Computed values

With r2SCAN, we obtain for ScNi₂Si₂ (space group I4/mmm, no. 139) a D_calc of 5.29 g/cc, a decomposition energy (negative if stable) of -47 meV atom⁻¹, a cohesive energy of 5.34 eV/atom and a density of states at the Fermi energy of 0.68 per eV per atom.

With r2SCAN, we obtain for KPt2Te2 (space group P63/mmc) a D_calc of 8.73 g/cc, a decomposition energy (negative if stable) of 73 meV atom⁻¹, a cohesive energy of 3.93 eV/atom and a density of states at the Fermi energy of 0.28 per eV per atom.

With r2SCAN, we obtain for Cu3Au-type La₃In a D_calc of 6.73 g/cc, a decomposition energy (negative if stable) of 6 meV atom⁻¹, a cohesive energy of 3.93 eV/atom and a density of states at the Fermi energy of 1.18 per eV per atom.

Calculations on Pb₂CdTeO₆ (space group R3̄, no. 148) with r2SCAN yield a D_calc of 8.83 g/cc and a cohesive energy of 3.87 eV/atom. When Pb2CdTeO6 (monoclinic) is measured, the density is 8.932 g/cm³ (calculated from X-ray cell).

With r2SCAN, we obtain for LiYCu₂As₂ (space group P3̄m1, no. 164) a D_calc of 6.29 g/cc, a decomposition energy (negative if stable) of 4 meV atom⁻¹, a cohesive energy of 4.02 eV/atom and a density of states at the Fermi energy of 0.05 per eV per atom.

Calculations on LaOsSi₃ (space group I4mm, no. 107) with r2SCAN yield a D_calc of 7.48 g/cc, a decomposition energy (negative if stable) of 3 meV atom⁻¹, a cohesive energy of 5.88 eV/atom and a density of states at the Fermi energy of 0.37 per eV per atom.

Calculations on CaTaO₂N (space group Cmc2₁, no. 36) with r2SCAN yield a D_calc of 7.40 g/cc, a decomposition energy (negative if stable) of 64 meV atom⁻¹ and a cohesive energy of 6.71 eV/atom.

Calculations on Nb2B2O7(C2O4) (space group Cm) with r2SCAN+rVV10 yield a D_calc of 2.31 g/cc, a decomposition energy (negative if stable) of 160 meV atom⁻¹ and a cohesive energy of 6.51 eV/atom.

With r2SCAN+rVV10, we obtain for Rb₃PdC₂F (space group P4/mmm, no. 123) a D_calc of 3.74 g/cc, a decomposition energy (negative if stable) of 67 meV atom⁻¹ and a cohesive energy of 4.10 eV/atom.

Calculations on TlScS2 (space group P63/mmc) with r2SCAN+rVV10 yield a D_calc of 5.65 g/cc, a decomposition energy (negative if stable) of 31 meV atom⁻¹ and a cohesive energy of 4.76 eV/atom.

Calculations on GaAlP2S8 (space group P222) with r2SCAN+D4 yield a D_calc of 2.25 g/cc and a decomposition energy (negative if stable) of 35 meV atom⁻¹.

Calculations on HgZnAsO₄ (space group P1̄, no. 2) with r2SCAN yield a D_calc of 6.59 g/cc, a decomposition energy (negative if stable) of 7 meV atom⁻¹ and a cohesive energy of 3.56 eV/atom.